1. hexagonal BaZnGe (P6$_3$/mmc): r²SCAN volume-normalised absorption cross-section of a small spherical particle in water over 400–700 nm 14 μm²/μm³, volume-normalised absorption cross-section of a small spherical particle in water over 700–1350 nm 3.9 μm²/μm³
2. orthorhombic Ca$_2$AlSi$_3$ (Imm2): r²SCAN volume-normalised absorption cross-section of a small spherical particle in water over 400–700 nm 17 μm²/μm³, volume-normalised absorption cross-section of a small spherical particle in water over 700–1350 nm 7.6 μm²/μm³